GaAl7N8 (#8), Nb atom occupying an Al lattice site, ordered alloy, Wyckoff position 4b, coordinated by 4 N at an average distance of 1.89 Å by r2SCAN with HSE06 band edges (remark: less sure for a partly filled d or f shell; a charge may not be stable; the host's gap may be too narrow) => transition level above valence band (0/-1) 5.18 eV, transition level below conduction band (0/-1) 0.04 eV